First-principles data

Formula	Symmetry	Method	Result	experimental value
corundum-type V2O3	R-3c	BEEF-vdW	density of electronic states g(E) within roughly 0.4 eV on either side of the Fermi level 0.718 states/eV per atom; spin polarization near the Fermi level 87.56 %; largest local spin magnetic moment μ_spin 1.896 μ_B	ordered moment = 1.2 μB (for V)
cherepanovite (RhAs)	-	HSE	density of electronic states g(E) within roughly 0.4 eV on either side of the Fermi level 0.323 states/eV per atom	-